crystal & symmetry & system & functional & energy relative to the unstrained cell [meV/atom] & uniaxial stress, positive in tension [GPa] \\
\hline
InGa$_{3}$PAs$_{3}$ & R3m & uniaxial strain ε = +1% along [1$\bar{1}$00] & PBEsol & 0.712 & 0.990 \\